DFT results

When the (010) surface of MgGeAs₂ (magnesium germanium diarsenide) (Pna2₁) (8.4 Å film) is calculated with HSE06@PBE, the electron affinity χ is 3.94 eV.
We ran AM05 on the (11-20) surface of SrZn2Sb2 (P-3m1) (6.7 Å film) and found that its electron affinity χ is 2.92 eV.
We ran PBE+D3 on a (101̄0)-oriented w-aluminium nitride surface (16.2 Å film) and found that its electron affinity χ is 2.75 eV. Measurements on AlN (P63mc) find an electron affinity of 1.9 eV.
When a 2D form of Ge₃O₉Sb₂ is calculated with PBEsol+D3, the electron affinity χ is 2.03 eV.
When a (001)-oriented rock-salt magnesium monosulfide surface (12.9 Å film) is calculated with HSE06@PBE, the electron affinity χ is 2.32 eV.
When a 2D form of PtSSe₅Sn₂ (Cm) (1 layer) is calculated with rev-vdW-DF2 (remark: doubtful), the electron affinity χ is 4.96 eV.
When a 2D form of brucite H₂MgO₂ (P3̄m1) (2 layers) is calculated with r2SCAN+rVV10, the electron affinity χ is 0.63 eV.
We ran HSE06@PBE on a 2D form of ordered In₀.₅Ga₀.₅Te (remark: doubtful) and found that its electron affinity χ is 3.82 eV.
When a sheet of HfSSe (P3m1) (2 layers) is calculated with r²SCAN (remark: doubtful), the electron affinity χ is 5.00 eV.
We ran rev-vdW-DF2 on a 2D form of BN (boron nitride) (Fmm2) (4 layers) and found that its electron affinity χ is 2.19 eV. When BN (cubic, F-43m) is measured, the electron affinity is -0.3 eV.
We ran r²SCAN on the (0001) surface of SiGe (P-6m2) (19.4 Å film, hydrogen-capped) and found that its electron affinity χ is 3.64 eV.
When the (110) surface of InN (indium mononitride) (F4̄3m) (8.9 Å film) is calculated with GGA-PBE, the electron affinity χ is 4.76 eV. Experiment gives InN (P63mc) an electron affinity of 5.8 eV (approximate).
When a (001)-oriented rock-salt lithium bromide surface (16.2 Å film) is calculated with HSE06@PBE, the electron affinity χ is 1.29 eV.
When a (110)-oriented orthorhombic stannous sulfide surface (Pnma) (5.7 Å film) is calculated with GGA-PBE, the electron affinity χ is 4.33 eV. As measured, SnS (Pnma) has an electron affinity of 3.65 eV (single crystal, 300 K, XPS and IPES).
We ran GGA-PBE on a (100)-oriented ordered In₀.₄Al₀.₆P surface (Imm2) (4.0 Å film) and found that its electron affinity χ is 3.67 eV.
We ran HSE06@PBE on a (010)-oriented GeN₄Si₂ surface (P2₁/m) (4.4 Å film) and found that its electron affinity χ is 4.78 eV.